DFT results

Formula	Case	Theory	Remark	Result
Pb solute atom at the [001] symmetric tilt Σ5 (210) grain boundary in face-centred cubic Cu	substituting on the most compressed Cu site, one solute atom per 0.86 nm²	r²SCAN	this method missed its lab check	E_seg relative to a substitutional site in bulk Cu (negative if bound) -0.01 eV
amorphous In-Ga-Zn-O (In:Ga:Zn = 4:1:1)	O atom (bonded to 2 In, 1 Ga and 1 Zn; to 2 In and 1 Ga without the defect; 2.80 Å from the defect) at interstitial H (charge -1; as H on metal; nearest metals Zn at 1.8 Å, In at 1.8 Å, In at 2.8 Å, Ga at 2.9 Å and In at 3.0 Å)	r²SCAN	not checked against measurements; a learned potential made the glass; usually not the lowest form at this charge; without the cell's charged background, about 0.2 eV higher per unit of positive charge; with the core hole its sign may differ	initial-state contribution to the O 1s binding energy shift from the average over O atoms in the defect-free film 0.55 eV; initial-state ΔBE(O 1s) vs. the same atom without the defect 0.43 eV
initially bare W(110), after adsorbing 4.7 Cl per nm²	removal of one surface atom as W(g), 0.85 nm² cell	RPBE//r2SCAN+rVV10	not checked against measurements; an upper bound	lowest removal energy found among the sites, with any ligands supplied by the surface 8.49 eV
NHNH adsorbed on Mo(111)	-	RPBE//rev-vdW-DF2	the same calculation in rev-vdW-DF2 missed its lab check on binding energies	free energy of adsorption with harmonic vibrational contributions at 200 °C and 10 Pa -0.94 eV; free energy of adsorption with harmonic vibrational contributions at 300 °C and 10 Pa -0.69 eV; free energy of adsorption with harmonic vibrational contributions at 400 °C and 10 Pa -0.43 eV
the gas-phase dissociation SiS → Si + S	-	r2SCAN-D4//ωB97X-D3(BJ)	not checked against measurements	dissociation energy at 0 K 6.24 eV
amorphous Si3N4, surface groups: 4.3 NH2/nm² + 4.3 NH/nm²	reaction N-H* + ZrCl4 → N-ZrCl3* + HCl, 1.16 nm² cell, gas at 10 Pa	transition-state theory on ωB97M-V//r2SCAN+rVV10	r2SCAN+rVV10 missed its lab check on sticking probabilities; an unconfirmed saddle; its edge-sharing tetrahedra may be unusually reactive; one patch of a glass that a learned potential made; the slab has a lower form; with estimated vibrations	log10 of the net rate per site in s⁻¹ at 150 °C, ignoring competing reactions -2.6; log10 of the net rate per site in s⁻¹ at 250 °C, ignoring competing reactions 0.3; log10 of the net rate per site in s⁻¹ at 350 °C, ignoring competing reactions 2.3; log10 of the net rate per site in s⁻¹ at 450 °C, ignoring competing reactions 3.5
gas-phase dissociation HfCl2(NEt2)⁺ (rearranged) → HfCl2⁺ + NEt2	-	ωB97M-V//ωB97X-D3(BJ)	not checked against measurements	dissociation energy at 0 K 5.29 eV
gas-phase protolysis Cu(iPr-amd) + HI → CuI + HiPr-amd	HiPr-amd: N,N'-diisopropylacetamidine, iPr-amd: N,N'-diisopropylacetamidinate	r2SCAN-D4//ωB97X-D3(BJ)	the same calculation in ωB97M-V missed its lab check on transition metals' reaction enthalpies	heat of reaction ΔH at 298 K -101.6 kJ mol⁻¹
RuCp2 adsorbed on Ru(0001) precovered with 10.1 H per nm²	1.59 nm² cell	rev-vdW-DF2	this method missed its lab check on clean surfaces; the search may have missed a lower arrangement of the layer	adsorbate binding energy (negative = attractive) -0.87 eV; adsorption energy relative to that on the clean surface (positive = destabilized) 0.27 eV
gas-phase reaction Zn(dmap)2 + H2O → Zn(OH)(dmap) + Hdmap	dmap: 1-dimethylamino-2-propoxo	CCSD(T)//PBE0-D3(BJ)	not checked against measurements	heat of reaction at 298 K (ΔH, negative if exothermic) 62.0 kJ mol⁻¹
gaseous CHCl2I	name: dichloroiodomethane	ωB97M-V without VV10//ωB97X-D3(BJ)	not checked against measurements	orientationally averaged static electronic polarizability 11.4 Å^3
a-InGaZnO4 (cooling rate 3 K/ps)	O atom (neighbours Ga at 1.88 Å (which has 4 O), Ga at 1.92 Å (3 O), Zn at 1.98 Å (4 O), Zn at 2.19 Å (4 O); 2.12 Å from the defect) at an O vacancy (charge 0; the missing O was bonded to 1 In, 1 Ga and 1 Zn; nearest metals Ga at 1.5 Å, Zn at 1.8 Å, In at 1.8 Å, In at 3.4 Å and Zn at 3.4 Å)	HSE06 on r2SCAN geometries	such values missed their lab check; a learned potential made the glass	nuclear quadrupole coupling constant C_Q of ¹⁷O 3.07 MHz; EFG asymmetry parameter η 0.40
Sn-doped 3C-SiC (F-43m) with 3.12% of the C sites substituted (1.5×10²¹ cm⁻³)	periodic array of neutral dopants, at the undoped r2SCAN lattice, no spin-orbit coupling	HSE06 on r2SCAN geometries	not checked against measurements; the valence band edge is ill-defined	doping shift ΔEv of the lowest-energy component of the split VB edge -0.337 eV; share of the valence-band-edge spectral weight in the lowest split level 71 %; dopant-induced energy shift of the second-lowest-lying state split from the valence-band edge 1.083 eV; spectral weight carried by the second-lowest component of the split valence band maximum 25 %
gas-phase reaction Al(OiPr)3 + H2S → Al(OiPr)2(SH) + iPrOH	-	PBE0-D3(BJ)	-	absolute wavenumber of the transition state's imaginary normal mode 668 cm⁻¹; transition-state S-H bond length (bond being broken) 1.510 angstrom; transition-state Al-O bond length (bond being broken) 1.783 angstrom; RTS(O-H) for bond formation 1.411 angstrom; RTS(Al-S) for bond formation 2.449 angstrom
the reaction H2* + F* → HF* + H* on Si-terminated hexagonal MoSi2(10-11)	-	rev-vdW-DF2	not checked against measurements	energy change of the surface reaction, each species adsorbed on its own 0.61 eV
transition state of the gas-phase oxidative addition IrCp(CO) + SiH4 → IrH(SiH3)Cp(CO)	triplet path	ωB97X-D3(BJ)	-	bond-breaking Si···H distance 1.67 angstrom; MBO(Si–H) for the breaking bond 0.61; incipient Ir–Si bond distance 2.40 angstrom; MBO of the forming Ir–Si bond 0.60; incipient Ir–H bond distance 1.75 angstrom; MBO of the forming Ir–H bond 0.37